DFT (PBEsol) run on Os₈AlGa [P4/m], 1 + 1 superlattice finished: N(E) within ~0.4 eV of EF = 0.945 states/eV per atom